## CaF2 (Fm-3m, cubic), Na–H complex (Na_Ca–H_i), charge 0, atom: Na with 1 H at 2.18 Å and 8 F at 2.20 to 2.55 Å, part of the defect
HSE06 ΔSCF on r2SCAN geometries results
remark: such values missed their lab check, which had only other elements
Na 1s core-level binding energy shift relative to substitutional Na on the Ca site in charge state -1: 0.70 eV